Calculated properties

Hf2CuAl3 (space group P63/mmc) by r2SCAN => interband ε_2 averaged over 800–2500 nm 35
LaZnGa (space group P63/mmc, hexagonal) by r2SCAN => interband ε_2 averaged over 800–2500 nm 32
Ag2CuSb (space group P4/mmm) by r2SCAN => interband ε_2 averaged over 800–2500 nm 10
Sc2ZrRu3 (space group P4/mmm, tetragonal) by r2SCAN => interband ε_2 averaged over 800–2500 nm 12